Simulation summary

Q: What does r2SCAN give for monoclinic intermetallic BaAg3Ga2 (C2/m)?
A: The mean Bader charge (Ba) is 1.24 e, the mean Bader charge (Ag) is -0.32 e and the mean Bader charge (Ga) is -0.14 e.

Task: estimate the r2SCAN result for tetragonal manganese cobalt silicide Mn2CoSi (I4/mmm).
Answer: mean Bader charge (Mn) 0.28 e, mean Bader charge (Co) -0.39 e and mean Bader charge (Si) -0.17 e

Q: What does r2SCAN give for Zr3NiSb7 (Pnma)?
A: The mean Bader charge (Zr) is 1.45 e, the mean Bader charge (Ni) is -0.28 e and the mean Bader charge (Sb) is -0.58 e.

Q: What does r2SCAN give for tetragonal intermetallic Ca2Ir3PtGa4 (P-4m2)?
A: The mean Bader charge (Ca) is 1.46 e, the mean Bader charge (Ir) is -1.31 e, the mean Bader charge (Pt) is -0.97 e and the mean Bader charge (Ga) is 0.50 e.

Task: estimate the r²SCAN+rVV10 result for gamma-copper iodide.
Answer: mean Bader charge (Cu) 0.37 e and mean Bader charge (I) -0.37 e

Task: estimate the r²SCAN+rVV10 result for orthorhombic potassium lead chloride KPbCl3 (Cmcm).
Answer: mean Bader charge (K) 0.87 e, mean Bader charge (Pb) 1.32 e and mean Bader charge (Cl) -0.73 e

Task: estimate the r2SCAN result for monoclinic intermetallic Y2AuSn2 (C2/m).
Answer: mean Bader charge (Y) 1.61 e, mean Bader charge (Au) -1.44 e and mean Bader charge (Sn) -0.89 e

Q: What does r2SCAN give for tetragonal uranium copper phosphide UCuP2 (I4/mmm)?
A: The mean Bader charge (U) is 1.66 e, the mean Bader charge (Cu) is 0.19 e and the mean Bader charge (P) is -0.92 e.